A free-standing 2D crystal of Bi<sub>2</sub>Se<sub>3</sub> (bismuth(III) selenide) was studied in LDA, where its conduction band minimum below the vacuum level equals 5.2 eV.
Within PBE0@PBE, a free-standing 2D crystal of ordered Hf<sub>0.5</sub>Zr<sub>0.5</sub>S<sub>2</sub> (+1% uniaxial strain in its plane, at right angles to a shortest lattice vector) is found to have a conduction band minimum below the vacuum level of 4.5 eV.
A free-standing 2D crystal of ordered GaSe<sub>0.5</sub>S<sub>0.5</sub> (+1% biaxial strain in its plane) was studied in HSE03 (remark: doubtful), where its conduction band minimum below the vacuum level equals 3.7 eV.
Within HSE03, a free-standing 2D crystal of CoCl<sub>2</sub> (cobalt(II) chloride) (-0.75% uniaxial strain along a shortest lattice vector) is found to have a conduction band minimum below the vacuum level of 4.0 eV.
A free-standing 2D crystal of GeSe (germanium selenide) (on the lattice of GeS) was studied in r2SCAN, where its conduction band minimum below the vacuum level equals 3.5 eV.
A sheet of MoTe2 was studied in PW91, where its conduction band minimum below the vacuum level equals 3.9 eV.
A free-standing 2D crystal of ordered ZrS<sub>1.25</sub>Se<sub>0.75</sub> (+3.2% biaxial strain in its plane) was studied in RPBE, where its conduction band minimum below the vacuum level equals 5.0 eV.
Within HSE06, a free-standing 2D crystal of CdO (cadmium oxide) (remark: doubtful: the step to a band edge, which was taken from another method's bands, may not hold here) is found to have a conduction band minimum below the vacuum level of 4.2 eV.
Within HSE06@PBE, a free-standing 2D crystal of SnSSe (+2.25% uniaxial strain in its plane, at right angles to a shortest lattice vector, other dimensions held) is found to have a conduction band minimum below the vacuum level of 5.2 eV.
A free-standing 2D crystal of MoSe<sub>2</sub> (molybdenum diselenide) (+0.5% biaxial strain in its plane) was studied in PBEsol, where its conduction band minimum below the vacuum level equals 3.9 eV.
Within PBE, a free-standing 2D crystal of AlCuI<sub>4</sub> (+0.5% biaxial strain in its plane) is found to have a conduction band minimum below the vacuum level of 4.2 eV.
A free-standing 2D crystal of Sc<sub>2</sub>SeTe<sub>2</sub> was studied in PBEsol, where its conduction band minimum below the vacuum level equals 4.7 eV.
Within PBEsol, a free-standing 2D crystal of SnO (tin monoxide) is found to have a conduction band minimum below the vacuum level of 2.5 eV.
Within PBE+U, a free-standing 2D crystal of ZnCl<sub>2</sub> (zinc chloride) is found to have a conduction band minimum below the vacuum level of 3.4 eV.
Within HSE03, a free-standing 2D crystal of ordered GaTeCl<sub>0.5</sub>I<sub>0.5</sub> (+1.5% biaxial strain in its plane) (remark: doubtful) is found to have a conduction band minimum below the vacuum level of 4.2 eV.
Within PBE0@PBE, a free-standing 2D crystal of ordered AlTe<sub>0.25</sub>Se<sub>0.5</sub>S<sub>0.25</sub> (+4% uniaxial strain in its plane, at right angles to a shortest lattice vector, other dimensions held) (remark: doubtful) is found to have a conduction band minimum below the vacuum level of 3.3 eV.
Within PBE+D3(BJ), a free-standing 2D crystal of ordered Sb<sub>2</sub>S<sub>1.5</sub>Te<sub>1.5</sub> (+0.5% biaxial strain in its plane) (remark: doubtful) is found to have a conduction band minimum below the vacuum level of 5.1 eV.
Within PBE+D4, a sheet of In2S3 is found to have a conduction band minimum below the vacuum level of 4.3 eV.
A sheet of Pb2SSe was studied in HSE06@PBE (remark: doubtful), where its conduction band minimum below the vacuum level equals 2.9 eV.
A free-standing 2D crystal of AlSe (aluminum monoselenide) was studied in LDA, where its conduction band minimum below the vacuum level equals 3.6 eV.
Within PBEsol, a free-standing 2D crystal of ordered In<sub>0.5</sub>Ga<sub>0.5</sub>Se (remark: doubtful) is found to have a conduction band minimum below the vacuum level of 4.2 eV.
Within PBEsol+D3(BJ)+SOC, a sheet of InTe is found to have a conduction band minimum below the vacuum level of 3.8 eV.
A free-standing 2D crystal of SnS<sub>2</sub> (tin disulfide) was studied in r2SCAN+SOC, where its conduction band minimum below the vacuum level equals 5.1 eV.
A free-standing 2D crystal of ordered InSe<sub>0.5</sub>S<sub>0.5</sub> was studied in r2SCAN+D3(BJ) (remark: doubtful), where its conduction band minimum below the vacuum level equals 4.4 eV.